DFT results

## Cu(111) (clean surface), reaction Hf(NMe2)4 → C8H23HfN4* + H* (by C-H scission; Hf(NMe2)4 = tetrakis(dimethylamido)hafnium) at a full inhibitor layer of butyltrihydroxysilane (bound by Si(nBu)(OH)3 → SiC4H11O3* + ½ H2; 5.4 per nm²), less one molecule per cell,, supercell area of 1.48 nm²
rev-vdW-DF2//r2SCAN+rVV10 results
remark: not checked against measurements; from a constrained structure, not a true saddle; the inhibitors move aside, over an unknown barrier; the reference layer relaxed to a lower form
TS energy relative to separated reactants: 2.98 eV
E_a from the adsorbed state: 3.48 eV

## amorphous SiO₂ with 4.1 OH/nm², reaction [C4H12NSi]* + RuCpEt(CO)2 → [C4H12NSi]Ru(C5H5)Et(CO)* + CO (RuCpEt(CO)2 = dicarbonyl(cyclopentadienyl)(ethyl)ruthenium) at a full inhibitor layer of bis(dimethylamino)dimethylsilane (bound by SiMe2(NMe2)2 + H* → SiC4H12N* + C2H7N; 2.1 per nm²), less one molecule per cell,, supercell area of 1.45 nm²
optB88-vdW//r2SCAN+rVV10 results
remark: not checked against measurements; an unconfirmed saddle; one patch of a glass that a learned potential made; the reference layer relaxed to a lower form; the slab has a lower form
TS energy relative to separated reactants: 1.59 eV
E_a from the adsorbed state: 2.61 eV

## bare WC(0001), W-terminated, reaction Ru(tmm)(CO)3 → C7H5O3Ru* + H* (by C-H scission; Ru(tmm)(CO)3 = tricarbonyl(trimethylenemethane)ruthenium), supercell area of 0.88 nm²
rev-vdW-DF2//r2SCAN+rVV10 results
remark: r2SCAN+rVV10 missed its lab check on barriers
TS energy relative to separated reactants: -5.29 eV

## clean a-HfO₂ surface, reaction [C2H6N]* + Ru(tmm)(CO)3 → [C2H6N]Ru(tmm)(CO)2* + CO (Ru(tmm)(CO)3 = tricarbonyl(trimethylenemethane)ruthenium) at a full inhibitor layer of (dimethylamino)trimethylsilane (bound by SiMe3(NMe2) → SiC3H9* + C2H6N*; 0.8 per nm²), supercell area of 1.19 nm²
ωB97M-V//r2SCAN+rVV10 results
remark: not checked against measurements; an unconfirmed saddle; one patch of a glass that a learned potential made
TS energy relative to separated reactants: 1.09 eV
E_a from the adsorbed state: 2.13 eV